{"compound": "NiNbO4", "space_group": "P2/c, No. 13", "method": "r2SCAN+U", "me* [m₀]": 0.84}
{"compound": "CaIn2Se4", "space_group": "Cccm", "method": "r2SCAN+rVV10", "me* [m₀]": 0.50}
{"compound": "C10H8N2S", "space_group": "P-1, No. 2", "method": "r2SCAN+rVV10", "me* [m₀]": 3.40}
{"compound": "Rb2TiO3", "space_group": "Cmce", "method": "DFT-r2SCAN", "me* [m₀]": 2.60}
{"compound": "CuCrHfS4", "space_group": "Imma, No. 74", "method": "DFT-r2SCAN", "me* [m₀]": 0.36}
{"compound": "CaBiO3", "space_group": "C2/c, No. 15", "method": "DFT-r2SCAN", "me* [m₀]": 0.59}
{"compound": "Cd2OS", "space_group": "Pnma", "method": "DFT-r2SCAN", "me* [m₀]": 0.14}
{"compound": "Ca2TiWO6", "space_group": "P-1", "method": "r2SCAN+U", "me* [m₀]": 0.76}
{"compound": "ordered Ca3As1.5P0.5", "space_group": "P21/c, No. 14", "method": "r2SCAN+rVV10", "me* [m₀]": 0.51}
{"compound": "Cu2ZrTeSeS", "space_group": "C2/m, No. 12", "method": "DFT-r2SCAN", "me* [m₀]": 0.81}
{"compound": "Ba8Sb5Cl", "space_group": "I-4, No. 82", "method": "r2SCAN+rVV10", "me* [m₀]": 0.59}
{"compound": "RbEuBi", "space_group": "P4/nmm, No. 129", "method": "r2SCAN+rVV10", "me* [m₀]": 0.31}
{"compound": "Mn3Cr2O8", "space_group": "C2/m, No. 12", "method": "r2SCAN+U", "me* [m₀]": 3.70}
{"compound": "PaVCl6", "space_group": "C2/m, No. 12", "method": "r2SCAN+U+rVV10", "me* [m₀]": 3.20}
{"compound": "C20H14CuO10", "space_group": "P-1, No. 2", "method": "r2SCAN+rVV10", "me* [m₀]": 12.00}
{"compound": "MgV2(PO4)2", "space_group": "C2/c, No. 15", "method": "r2SCAN+U", "me* [m₀]": 1.30}
{"compound": "TlPm(SO4)2", "space_group": "C2/m, No. 12", "method": "DFT-r2SCAN", "me* [m₀]": 0.89}
{"compound": "Sr5GeBi2", "space_group": "Pnma", "method": "r2SCAN+rVV10", "me* [m₀]": 0.18}
{"compound": "TaAsO4", "space_group": "Pc, No. 7", "method": "DFT-r2SCAN", "me* [m₀]": 1.50}
{"compound": "C8H16N2O3", "space_group": "P-1", "method": "r2SCAN+rVV10", "me* [m₀]": 3.90}
{"compound": "SrZn2P2", "space_group": "I4/mmm, No. 139", "method": "DFT-r2SCAN", "me* [m₀]": 0.29}
{"compound": "Mg3BiSb", "space_group": "P21/m", "method": "r2SCAN+rVV10", "me* [m₀]": 0.32}
{"compound": "(Cl3)(AsF6)", "space_group": "P21/c, No. 14", "method": "r2SCAN+rVV10", "me* [m₀]": 29.00}
{"compound": "LiMgPaS4", "space_group": "Imma, No. 74", "method": "DFT-r2SCAN", "me* [m₀]": 6.50}
{"compound": "ordered Sr3.5Ca0.5IrO6", "space_group": "R32, No. 155", "method": "DFT-r2SCAN", "me* [m₀]": 5.10}
{"compound": "ordered Sn0.5Ge0.5I2", "space_group": "P2/m, No. 10", "method": "r2SCAN+rVV10", "me* [m₀]": 0.36}
{"compound": "K2GeSeS2", "space_group": "C2/m, No. 12", "method": "r2SCAN+rVV10", "me* [m₀]": 0.96}
{"compound": "Na2LiI2Br", "space_group": "Cmc21", "method": "r2SCAN+rVV10", "me* [m₀]": 0.32}
{"compound": "ordered CaSe0.5S0.5", "space_group": "R-3m, No. 166", "method": "DFT-r2SCAN", "me* [m₀]": 0.42}
{"compound": "In4SeS5", "space_group": "Pmmn", "method": "r2SCAN+rVV10", "me* [m₀]": 0.15}
{"compound": "Sr3C3H2", "space_group": "Cmcm, No. 63", "method": "DFT-r2SCAN", "me* [m₀]": 0.62}
{"compound": "Na3InCr2O6", "space_group": "C2/m", "method": "r2SCAN+U", "me* [m₀]": 2.30}